ordered Mg0.25Cd0.75, (111) film, film thickness ~10 Å by PBEsol+SOC → computed band gap 0.00 eV
CaBr2, (001) film, thickness ~11 Å, Sr replacing the outermost Ca atoms by DFT-LDA → computed band gap 3.90 eV